Simulation summary

Li$_{3}$RuO$_{4}$ (lithium ruthenium oxide) in P2/c | r²SCAN and HSE06 | largest ω$_{LO}$ among the polar modes 778 cm^-1
CuAlSiSe$_{4}$ in I-4 | DFT (r2SCAN) | position of the strongest infrared absorption band 342 cm^-1 | absolute infrared intensity of the most intense band 689 km/mol | ΣI_IR 1991 km/mol | largest ω$_{LO}$ among the polar modes 436 cm^-1
Ca$_{2}$MgCrN$_{4}$ (calcium magnesium chromium nitride) in Pmn2$_{1}$ | DFT (r2SCAN) | static dielectric constant ε$_{0}$ 12
Ba$_{3}$SrF$_{8}$ (barium strontium fluoride) in I4/mmm, at T = 300 K | DFT (r2SCAN) | κ$_{ph}$ ∥ a 5.0 W m⁻¹ K⁻¹ | κ$_{lat}$ (b axis) 5.0 W m⁻¹ K⁻¹ | κ$_{L}$ along c 4.8 W m⁻¹ K⁻¹
BiTe$_{2}$ (bismuth telluride) in C2/m | r²SCAN+rVV10 (remark: without LO-TO splitting) | highest Γ-point phonon frequency 176 cm^-1
K2NiF4-type strontium orthotitanate | DFT (r2SCAN) | rms displacement of Sr along c at 298 K 0.066 Å | square root of the mean-square displacement (MSD) of Sr along an axis normal to c at 298 K 0.085 Å | rms displacement of Ti along c at 298 K 0.072 Å | square root of the mean-square displacement (MSD) of Ti along an axis normal to c at 298 K 0.058 Å | rms displacement of O along c at 298 K 0.081 Å | square root of the mean-square displacement (MSD) of O along an axis normal to c at 298 K 0.089 Å
MnInHfS$_{3}$ (manganese indium hafnium sulfide) in Cmcm, at T = 300 K | DFT (r2SCAN) (remark: metallic, and in good metals electrons carry most of the heat; the lattice part leaves out scattering by electrons, so may be too high) | phononic part of the thermal conductivity 0.81 W m⁻¹ K⁻¹ | monoisotopic lattice thermal conductivity 0.82 W m⁻¹ K⁻¹ | lattice thermal conductivity of a polycrystal with 100 nm grains 0.71 W m⁻¹ K⁻¹ | lattice thermal diffusivity α$_{L}$ 0.44 mm²/s | isochoric volumetric heat capacity 1.84 MJ/(m³ K) | mode-heat-capacity-weighted average anharmonic linewidth as a percentage of frequency 7.3
CaCdSn in P-62m | r²SCAN with spin–orbit coupling (remark: The undoped crystal's own electrons and holes change the coefficient by 10 μV/K or more up to 10²⁰ per cm³ at 300 K, up to 10²⁰ at 600 K and up to 10²⁰ at 900 K, and the second set's often at heavier doping and lower temperature too. Those values, of which some even have their sign reversed, hang on the overlap, and on giving electrons and holes the same relaxation time. r2SCAN can close a real gap. HSE06 gives these bands no gap) | undoped conductivity σ along lattice vector a divided by scattering time τ at 300 K 36 ×10¹⁸ per Ω m s | undoped conductivity σ along lattice vector a divided by scattering time τ at 600 K 39 ×10¹⁸ per Ω m s | undoped conductivity σ along lattice vector a divided by scattering time τ at 900 K 44 ×10¹⁸ per Ω m s | intrinsic σ/τ along c at 300 K 28 ×10¹⁸ per Ω m s | intrinsic σ/τ along c at 600 K 33 ×10¹⁸ per Ω m s | intrinsic σ/τ along c at 900 K 40 ×10¹⁸ per Ω m s
CoGaAlO$_{4}$ (cobalt gallium aluminum oxide) in P4$_{1}$, at T = 300 K | r²SCAN+U | cutoff frequency for 50% of the phonon heat transport 76 cm^-1 | cutoff frequency for 90% of the phonon heat transport 135 cm^-1
ScInSe$_{3}$ (scandium indium selenide) in Cmc2$_{1}$, holes in the valence band | r²SCAN with spin–orbit coupling (remark: The undoped crystal's own electrons and holes change the coefficient by 10 μV/K or more up to 10¹⁹ per cm³ at 900 K, and the second set's often at heavier doping and lower temperature too. Those values hang on the gap, and on giving electrons and holes the same relaxation time. r2SCAN usually makes a gap too narrow. HSE06 gives these bands a gap of 1.29 eV) | absolute Seebeck coefficient S(T = 300 K) at doping level N = 1e+18 cm⁻³ 474 μV K⁻¹ | absolute Seebeck coefficient S(T = 300 K) at doping level N = 1e+19 cm⁻³ 279 μV K⁻¹ | absolute Seebeck coefficient S(T = 300 K) at doping level N = 1e+20 cm⁻³ 109 μV K⁻¹ | absolute Seebeck coefficient S(T = 300 K) at doping level N = 1e+21 cm⁻³ 33 μV K⁻¹
beta-germanium diselenide in P2$_{1}$/c, holes in the valence band | r²SCAN with spin–orbit coupling | absolute Seebeck coefficient S(T = 600 K) at doping level N = 1e+18 cm⁻³ 666 μV K⁻¹ | absolute Seebeck coefficient S(T = 600 K) at doping level N = 1e+19 cm⁻³ 468 μV K⁻¹ | absolute Seebeck coefficient S(T = 600 K) at doping level N = 1e+20 cm⁻³ 271 μV K⁻¹ | absolute Seebeck coefficient S(T = 600 K) at doping level N = 1e+21 cm⁻³ 82 μV K⁻¹
ZnInON in Pca2$_{1}$, at T = 300 K | DFT (r2SCAN) | median free path ℓ of the phonons that carry heat 120 nm | median group velocity of heat-carrying phonons 2.5 km s⁻¹ | thermal-conductivity-weighted median phonon lifetime 49 ps
SrFeP$_{2}$O$_{7}$ in P2$_{1}$/c | r²SCAN+U | phonon cut-off frequency ν$_{max}$ 1198 cm^-1 | zone-center wavenumber ν$_{LO}$ of the highest longitudinal mode 1198 cm^-1 | phonon band centre 473 cm^-1 | Debye temperature from the mean phonon frequency 908 K | max. phononic bandgap width 166 cm^-1 | zero-point vibrational energy (ZPVE) 88.1 meV atom⁻¹
YZnAsO in P4/nmm, at 600 K | DFT (r2SCAN) | wavenumber below which modes carry 50% of the heat in a polycrystal with 100 nm grains 87 cm^-1 | wavenumber below which modes carry 90% of the heat in a polycrystal with 100 nm grains 434 cm^-1
aluminum diboride (AlB$_{2}$) in P6/mmm, at T = 300 K | DFT (r2SCAN) (remark: metallic, and in good metals electrons carry most of the heat; the lattice part leaves out scattering by electrons, so may be too high) | Wiedemann–Franz estimate of κ$_{e}$ at T = 300 K 180 W m⁻¹ K⁻¹ | κ$_{ph}$ ∥ a 38 W m⁻¹ K⁻¹ | κ$_{lat}$ (b axis) 38 W m⁻¹ K⁻¹ | κ$_{L}$ along c 23 W m⁻¹ K⁻¹
ScV$_{3}$O$_{9}$ (scandium vanadium oxide) in C2/c, negative charge carriers (e⁻) | HSE06 with spin–orbit coupling | absolute Seebeck coefficient S(T = 600 K) at doping level N = 1e+18 cm⁻³ -668 μV K⁻¹ | absolute Seebeck coefficient S(T = 600 K) at doping level N = 1e+19 cm⁻³ -470 μV K⁻¹ | absolute Seebeck coefficient S(T = 600 K) at doping level N = 1e+20 cm⁻³ -276 μV K⁻¹ | absolute Seebeck coefficient S(T = 600 K) at doping level N = 1e+21 cm⁻³ -110 μV K⁻¹
TaRuAs (tantalum ruthenium arsenide) in F-43m | HSE06 with spin–orbit coupling | 900 K conductivity-to-relaxation-time ratio (undoped) 0.0049 ×10¹⁸ per Ω m s
ZnNiGeO4 in P4122, at 600 K | r²SCAN+U | cutoff frequency for 50% of the phonon heat transport 68 cm^-1 | cutoff frequency for 90% of the phonon heat transport 130 cm^-1
AgBi$_{2}$O$_{4}$ (silver bismuth oxide) in P4/ncc | DFT (r2SCAN) | rms displacement of Ag along c at 298 K 0.095 Å | square root of the mean-square displacement (MSD) of Ag along an axis normal to c at 298 K 0.100 Å | rms displacement of Bi along c at 298 K 0.103 Å | square root of the mean-square displacement (MSD) of Bi along an axis normal to c at 298 K 0.110 Å | rms displacement of O along c at 298 K 0.116 Å | square root of the mean-square displacement (MSD) of O along an axis normal to c at 298 K 0.118 Å
thortveitite-type yttrium pyrosilicate | DFT (r2SCAN) | 1D RMS atomic displacement (O, 0 K) 5.9 pm | 1D RMS atomic displacement (O, 300 K) 9.6 pm | 1D RMS atomic displacement (Si, 0 K) 4.0 pm | 1D RMS atomic displacement (Si, 300 K) 6.7 pm | 1D RMS atomic displacement (Y, 0 K) 3.6 pm | 1D RMS atomic displacement (Y, 300 K) 7.1 pm
Bi6RuO12 in P-1, Ru 3d core level, reference: ruthenium, in space group 194 | DFT (r2SCAN) | binding energy with respect to E$_{F}$ 281.89 eV | shift in binding energy 1.89 eV | initial-state contribution to the binding energy shift 1.92 eV | final-state contribution to the core-level shift -0.03 eV
BaLa$_{2}$Sc$_{2}$O$_{7}$ (barium lanthanum scandium oxide) in P4$_{2}$/mnm | DFT (r2SCAN) | position of the strongest infrared absorption band 319 cm^-1 | absolute infrared intensity of the most intense band 2133 km/mol | ΣI_IR 12674 km/mol | largest ω$_{LO}$ among the polar modes 695 cm^-1
NaTl$_{2}$RhF$_{6}$ (sodium thallium rhodium fluoride) in Fm-3m | DFT (r2SCAN) (remark: without LO-TO splitting) | highest Γ-point phonon frequency 538 cm^-1
ZrMoGe (zirconium molybdenum germanide) in Pnma | DFT (r2SCAN) | maximum phonon energy 37 meV